formula, space group, method, total magnetic moment per atom [Bohr magnetons per atom]
Cu2CdSiTe2Se2, C2, DFT-r2SCAN, 0.0
copper chromium telluride (Cu2CrTe3), C2/m, DFT-r2SCAN, 0.0
Na4OBr2, I4/mmm, DFT-r2SCAN, 0.0
CuGeSiP3, Cm, DFT-r2SCAN, 0.0